MACE-MPA-0 (machine-learned potential) gives CrVO3 (R32) ((0001) plane strained biaxially by +2%) an energy relative to the unstrained cell of 8.300 meV/atom and a mean in-plane stress, positive in tension of 6.323 GPa. PET-OMAD-S (machine-learned potential) gives PdCoSi4 (P4/mmm) ((001) plane strained biaxially by +2.25%) an energy relative to the unstrained cell of 6.278 meV/atom and a mean in-plane stress, positive in tension of 3.171 GPa. PBE predicts that indium antimonide (InSb) (+2.4% axial strain along [111] at fixed cross-section) has an energy relative to the unstrained cell of 4.474 meV/atom and a uniaxial stress, positive in tension of 1.628 GPa. PET-OMat-S (machine-learned potential) gives MnFeCo2Ni4 (C2/m) (-2.4% uniaxial strain parallel to [001]) an energy relative to the unstrained cell of 5.149 meV/atom and a uniaxial stress, positive in tension of -6.504 GPa.